DFT results

interstitial H in a non-crystalline In-Ga-Zn mixed oxide (In:Ga:Zn = 4:2:3 by moles of metal), model 3 (168 atoms/cell) | HSE06 (relaxed in HSE06) + transition-state theory with r2SCAN prefactors (remark: a learned potential made the glass; the activation energy is too high, to judge by measurements; corrected for the glass's own relaxation) | base-10 logarithm of the diffusivity prefactor D_0 in cm²/s in the +1 charge state, 100–400 °C: -0.9
oxygen vacancy in 2:1:1 amorphous In-Ga-Zn oxide (In:Ga:Zn cation ratio), model 1 (171 atoms/cell) | HSE06 (relaxed in HSE06) + transition-state theory with r2SCAN prefactors (remark: a learned potential made the glass; not checked against measurements; corrected for the glass's own relaxation) | base-10 logarithm of the diffusivity prefactor D_0 in cm²/s in the +2 charge state, 100–400 °C: -0.6
amorphous gallium zinc oxide (Ga:Zn = 1:5 in atomic ratio) with interstitial hydrogen, model 5 (150 atoms/cell) | r2SCAN + transition-state theory (remark: a learned potential made the glass; the activation energy is too high, to judge by measurements) | base-10 logarithm of the diffusivity prefactor D_0 in cm²/s in the +1 charge state, 100–400 °C: -0.6